Formula & Space group & Method & Calculated band gap [eV] & measured \\
\hline
α-tetragonal elemental boron & - & DFT-HSE06 & 0.00 & B (β (rhombohedral), R-3m): band gap 1.6 eV \\
SrBiAuSe3 & P21/m & DFT-HSE06 & 0.00 & - \\
Pd9Sb2Te & P4/mmm & DFT-HSE06 & 0.00 & - \\
Ba2PdPtO6 & P-3m1 & DFT-r2SCAN & 1.55 & - \\